Computed values

Mg₂HgZnSe₄ (space group I-42m, no. 121)
functional: derived from a search for surface states (r2SCAN)
remark: may differ on a face or cut of like energy
share of the crystal's semilocal gap that the face keeps: 98 %

NbRe (space group Cmmm, no. 65), isolated Sc impurity
functional: r2SCAN meta-GGA
heat of solution of Sc: -0.11 eV
heat of solution of Sc at saturation: 0.79 eV
change of volume by one atom of Sc: 0.7 Å³

Ag₂InGaTe₄ (space group I-4, no. 82)
functional: r2SCAN meta-GGA
shear modulus: 16 GPa
Young's modulus: 42 GPa

Y₄N₃ (space group R-3m, no. 166), (01-15) facet
functional: r2SCAN meta-GGA
work function: 2.68 eV